1. hydroxylated (1̄11) surface of monoclinic ZrO₂, with 4.5 bridging OH groups per nm², bis(acetylacetonato)dioxomolybdenum adsorbed, 1.33 nm² cell: r2SCAN+rVV10 (remark: includes a rearrangement of the surface) d_min(Mo_molecule–O_surface) 1.99 Å, d_min(O_molecule–Zr_surface) 2.28 Å, d_min(O_molecule–H_surface) 1.82 Å, net charge of the adsorbed molecule by Bader charge analysis -0.22 e
2. amorphous In-Ga-Zn-O (In:Ga:Zn = 1:1:4), Zn atom (bonded to 4 O at 1.90 to 2.02 Å), defect-free, quenched sample 1: LAK on r2SCAN geometries (remark: such values missed their lab check; a learned potential made the glass) QCC C_Q for Zn-67 -18.2 MHz
3. amorphous In-Ga-Zn-O (In:Ga:Zn = 2:1:1), O atom (bonded to 3 In; 3.33 Å from the defect) at an O vacancy (charge +2; the missing O was bonded to 2 In and 1 Zn; nearest metals In at 2.5 Å, In at 2.5 Å, Zn at 2.6 Å, Ga at 2.7 Å and Ga at 3.4 Å): r²SCAN (remark: such values missed their lab check; a learned potential made the glass) ¹⁷O quadrupole coupling constant (C_Q) 5.70 MHz, ηQ 0.34
4. amorphous In2O3, O atom (bonded to 3 In; 2.67 Å from the defect) at interstitial H (charge +1; as a hydroxyl; nearest metals In at 2.6 Å, In at 2.6 Å, In at 2.7 Å, In at 3.1 Å and In at 3.3 Å): r²SCAN (remark: not checked against measurements; a learned potential made the glass; without the cell's charged background, about 0.2 eV higher per unit of positive charge; with the core hole its sign may differ) O 1s binding energy shift in the initial-state approximation, relative to the O mean in the pristine film 0.20 eV, defect-induced initial-state shift in the O 1s binding energy of the same atom 0.07 eV
5. ZrRu3C (Pm-3m), r2SCAN structure: PBEsol + Boltzmann transport with a constant mean free path (remark: not checked against measurements) transverse ordinary magnetoresistance Δρ/ρ0 (three-axis mean, B × mean free path = 100 T·nm) 0.38 %, transverse ordinary magnetoresistance Δρ/ρ0 (three-axis mean, B × mean free path = 1000 T·nm) 24 %, orbital Δρ/ρ (B ∥ I, three-axis average, Bℓ = 100 T nm) 0.030 %, orbital Δρ/ρ (B ∥ I, three-axis average, Bℓ = 1000 T nm) 0.95 %
6. polar orthorhombic (Pca21) HfO₂ with Al on 6.25% of the cation sites and compensating vacancies on 1.56% of the O sites, stress-free, one quasi-random Hf30Al2O63 cell: DFT-LDA (remark: not checked against measurements) average high-frequency dielectric constant ε∞ 5.05
7. gaseous BHCl2, 10 Pa in 100 Pa of N2: unimolecular rate theory on PBE0-D3(BJ) (remark: the same calculation in ωB97M-V missed its lab check on main-group rates) decadic logarithm of the overall unimolecular decomposition rate by single-step reactions, in s⁻¹, at 100 °C -38.4, decadic logarithm of the overall unimolecular decomposition rate by single-step reactions, in s⁻¹, at 200 °C -27.8, decadic logarithm of the overall unimolecular decomposition rate by single-step reactions, in s⁻¹, at 300 °C -20.9, decadic logarithm of the overall unimolecular decomposition rate by single-step reactions, in s⁻¹, at 400 °C -16.2
8. amorphous form of InGaZnO₄, O atom (bonded to 2 In and 1 Zn at 1.90 to 2.19 Å), defect-free, quenched sample 2: r²SCAN (remark: such values missed their lab check; a learned potential made the glass) ¹⁷O quadrupole coupling constant (C_Q) 3.83 MHz, ηQ 0.23
9. one Pt atom filling a single Ni vacancy 1.7 Å beneath the Ni/Si-terminated (111) facet of NiSi, axes b < a < c: rev-vdW-DF2 Δz of Pt from the topmost clean-surface atoms (positive outward) -1.61 Å, Pt off-centering distance 0.08 Å, r(Pt–nearest Si) 2.37 Å, r(Pt–nearest Ni) 2.68 Å, net charge on platinum (Bader partitioning) -1.42 e, maximum displacement of the host atoms 0.19 Å
10. isolated neutral Ca–Pb diatomic system, lowest electronic state found, classical scattering by the repulsive part of the potential, Pb striking Ca at rest, by laboratory energy: scalar-relativistic r2SCAN (remark: not checked against measurements) nuclear stopping cross section at 617 eV 845 eV Å², nuclear stopping cross section at 1851 eV 1530 eV Å², nuclear stopping cross section at 6170 eV 2710 eV Å², nuclear stopping cross section at 18510 eV 4220 eV Å²
11. isolated neutral Ca–Cs diatomic system, lowest electronic state found, spin-unrestricted: scalar-relativistic r2SCAN ⟨S²⟩ value at R = 0.25 Å 0.76, ⟨S²⟩ value at R = 0.3 Å 1.76, ⟨S²⟩ value at R = 0.35 Å 3.76, ⟨S²⟩ value at R = 0.4 Å 0.76, ⟨S²⟩ value at R = 0.45 Å 0.76, ⟨S²⟩ value at R = 0.5 Å 0.76
12. H interstitial in an amorphous Ga-Zn mixed oxide (Ga:Zn = 5:1 by moles of metal), mean over 4 sites with 1 Ga around the site: HSE (remark: a learned potential made the glass; not checked against measurements) easiest single-hop barrier for conversion of metal-bound hydrogen to hydroxyl, charge state -1 1.36 eV
13. zircon-type ZrSiO₄, arsenic substituting for zirconium (As_Zr), in the growth that favours it most, with chemical potentials relative to the elements of -1.15 eV for As and -8.81 eV for Zr: r2SCAN with HSE06 band edges (remark: not checked against measurements) formation energy E_f of the defect with charge +1 for a Fermi level at the top of the valence band 1.66 eV, formation energy E_f of the defect with charge -1 for a Fermi level at the top of the valence band 5.46 eV, formation energy (EF = Eg/2) 2.23 eV
14. gaseous AlH3(NCMe), name: (acetonitrile)trihydridoaluminium: r2SCAN-D4//ωB97X-D3(BJ) (remark: not checked against measurements) vertical ionization energy 9.28 eV, AIE 8.26 eV, adiabatic electron affinity 0.69 eV, E(neutral) − E(anion) at the anion's equilibrium geometry 2.01 eV
15. amorphous Al2O3 on SnO(001), O atom (bonded to 2 Al at 1.69 to 1.74 Å with an angle of 143°; 2.0 Å into the amorphous Al2O3 from the interface) in a stack: HSE06 on HSE06+D3(BJ) geometries (remark: one small model of the interface) IAO partial charge on O in the ground state -0.96 e
16. the gas-phase dissociation AlH(NHtBu)⁻ → AlH + NHtBu⁻: ωB97M-V//ωB97X-D3(BJ) (remark: not checked against measurements) dissociation energy (T = 0 K) 3.01 eV
17. Si(100)-(2×1):H with one H per dimer atom, full inhibitor layer of butylphosphonic acid (bound by BuPO3H2 + H* → PC4H10O3* + H2), 1.18 nm² cell, 5.1 molecules per nm²: r2SCAN+rVV10 (remark: this layer may not form) absolute energy of the slab's highest occupied level (vs. vacuum) -4.54 eV, vacuum-referenced conduction band minimum (CBM) of the slab -2.98 eV
18. Cl at the coincidence boundary between Mo (110) and Ru (0001), one solute atom per 1.05 nm², matched at 15:16 surface cells, rotated by 24.7°, Ru strained by 3% and 0.9%: GGA-PBEsol (remark: the same calculation in r2SCAN missed its lab check; an idealized interface, with no sites tried inside the Ru) Rice-Wang strengthening energy per solute atom (positive = strengthening, negative = embrittling), solute remaining on the Mo surface -4.55 eV
19. the gas-phase ion-pair formation e⁻ + YI2(OH) → YI(OH)⁺ + I⁻ + e⁻: PBE0-D3(BJ)//ωB97X-D3(BJ) (remark: not checked against measurements) thermochemical threshold Eth(0 K) 6.97 eV
20. amorphous In-Ga-Zn-O (In:Ga:Zn = 1:2:1), Zn atom (bonded to 4 O; 3.49 Å from the defect) at an O vacancy holding one H (charge -1; as H on metal; the missing O was bonded to 1 In, 1 Ga and 1 Zn; nearest metals In at 2.0 Å, Zn at 2.1 Å, Ga at 2.6 Å, Ga at 3.2 Å and Zn at 3.5 Å): LAK on r2SCAN geometries (remark: such values missed their lab check; a learned potential made the glass; metals trap two of the electrons, and in HSE06 such forms are almost never as stable as charge +1; includes a lasting rearrangement of the glass) QCC C_Q for Zn-67 18.1 MHz
21. amorphous InZnO_x (In/Zn = 1/2), O atom (bonded to 2 In and 2 Zn; 2.95 Å from the defect) at interstitial H (charge -1; as a hydroxyl; nearest metals Zn at 2.4 Å, In at 2.4 Å, In at 2.8 Å, Zn at 3.0 Å and In at 3.0 Å): LAK on r2SCAN geometries (remark: such values missed their lab check; a learned potential made the glass; it may ionize in a larger cell; metals trap two of the electrons, and in HSE06 such forms are almost never as stable as charge +1; the sign means little, as η is near 1) ¹⁷O quadrupole coupling constant (C_Q) 1.13 MHz
22. amorphous SiO₂ bearing 4.1 fluorine atoms per square nanometer, reaction BuSH → SBu* + H* (by S-H scission, opening one of the surface's Si-O bonds; BuSH = butanethiol), 1.45 nm² cell: optB88-vdW//r2SCAN+rVV10 (remark: not checked against measurements; one patch of a glass that a learned potential made; the slab has a lower form) reaction energy from the separated reactants to the adsorbed products -0.35 eV
23. reaction Al(N(CH3)2)2(acac)* → Al(N(CH3)2)(acac)* + N(CH3)2* on Al-terminated RuAl(100), acac: acetylacetonate: harmonic transition-state theory on r2SCAN+rVV10//rev-vdW-DF2 (remark: the same calculation in rev-vdW-DF2 missed its lab check on barriers; the program warned about an electronic state) log10(kf/s⁻¹) at 200 °C 9.0, log10(kf/s⁻¹) at 300 °C 9.5, log10(kf/s⁻¹) at 400 °C 9.9, log10 kb (s⁻¹ per site, unit coverages) at 300 °C 10.2, log10 γ at 300 °C, γ = reaction probability per gas-surface collision 0.0
24. excess Cu atom in non-crystalline Hf₂Si₂O₅N₂, charge +1, Fermi level at mid-gap, mean over cells' lowest sites: PBEsol on r2SCAN geometries (remark: not checked against measurements; a learned potential made the glass) incorporation energy with respect to bulk Cu 0.95 eV, dissolution energy with respect to a free Cu atom -3.13 eV
25. amorphous InGaO_x (In/Ga = 1/1), O atom (bonded to 2 In and 2 Ga; 3.45 Å from the defect) at an O vacancy holding two H (charge +2; as one H on metal and a hydroxyl; the missing O was bonded to 1 In and 2 Ga; nearest metals Ga at 1.6 Å, In at 2.1 Å, Ga at 2.7 Å, Ga at 3.0 Å and In at 3.2 Å): LAK on r2SCAN geometries (remark: such values missed their lab check; a learned potential made the glass) ¹⁷O quadrupole coupling constant (C_Q) 2.54 MHz
26. gaseous Ca(dmp)2, dmp: 3-dimethylaminopropyl: PBE0-D3(BJ) Ca-L bond length (L bound through C) 2.462 Å, Ca-L bond length (L bound through N) 2.492 Å, IAO charge on the central Ca 1.67 e, central-atom Ca charge from Bader charge analysis 1.54 e
27. AlCu₃ (No. 59), aluminum antisite on the copper site (Al_Cu), site of multiplicity 2 and symmetry mm2, with the a axis shorter than b: PBEsol + dilute-defect thermodynamics with r2SCAN vibrations (remark: not checked against measurements) log10 of the equilibrium defect site fraction (per lattice site) at 400 °C, on-stoichiometry -3.8, base-10 logarithm of the equilibrium number of defects per lattice site at 400 °C in off-stoichiometric material with 0.2 at.% excess aluminum -3.3, base-10 logarithm of the equilibrium number of defects per lattice site at 400 °C in off-stoichiometric material with 0.2 at.% excess copper -4.4
28. elementary step CH₃CH(CH₃)NC(CH₃)NC(CH₂)CH₃* + O* → CH₃CH(CH₂)NC(CH₃)NC(CH₂)CH₃* + OH* on Cu(111): optB88-vdW//rev-vdW-DF2 (remark: the same calculation in rev-vdW-DF2 missed its lab check) ETS − EIS, with the reactants adsorbed separately as the initial state 1.19 eV
29. amorphous In-Ga-Zn-O (In:Ga:Zn = 5:1:6), H atom (neighbours Zn at 1.65 Å (which has 3 O), In at 1.88 Å (5 O); nearest O at 2.44 and 2.66 Å) at an O vacancy holding one H (charge 0; as H on metal; the missing O was bonded to 1 In and 3 Zn; nearest metals Zn at 1.9 Å, Zn at 2.0 Å, In at 2.2 Å, Zn at 2.2 Å and Zn at 3.1 Å): HSE06 on r2SCAN geometries (remark: a learned potential made the glass; it may ionize in a larger cell; this form is never the stable one in HSE06) atomic s spin population ρs in the PAW sphere 0.006 electrons
30. 1T-PtSe₂ monolayer, free-standing, with adjacent upper-face and lower-face Se vacancies at minimum separation and one Mg atom, where it lands: r2SCAN+rVV10 Bader partial charge of magnesium 1.62 e, Hirshfeld spin moment of Mg 0.00 μ_B, total magnetisation 0 μ_B, d_min(Mg–Pt) 2.49 Å, d_min(Mg–Se) 2.54 Å
31. hydroxylated (1̄11) face of monoclinic-phase HfO₂ bearing 2.3 terminal and 2.3 bridging OH groups per square nanometer, Si atom (bonded to 3 H and N, and to O of the surface) of intact adsorbed SiH3(NiPr2), coverage 0.76 per nm²: PBEsol ΔSCF on r2SCAN+rVV10 geometries (remark: not checked against measurements) chemical shift of the silicon 2p3/2 binding energy relative to silicon bound to 3 H and N in SiH₃(NiPr₂) vapour -0.61 eV
32. reaction SiCl* → Cl* + Si* on Si/Ti-terminated Ti5Si3(0001): harmonic transition-state theory on optB88-vdW//rev-vdW-DF2 (remark: the same calculation in rev-vdW-DF2 missed its lab check on barriers; the program warned about an electronic state; the barrier may be too low, as DFT didn't follow the whole path) log10(kf/s⁻¹) at 200 °C 12.1, log10(kf/s⁻¹) at 300 °C 12.2, log10(kf/s⁻¹) at 400 °C 12.2, log10 kb (s⁻¹ per site, unit coverages) at 300 °C 0.3